HSE06 gives the H interstitial in Bi4V2O11 in P-1, no. 2 a (0/+1) donor level above the valence band of 1.91 eV and a (0/+1) donor level below the conduction band of 1.39 eV.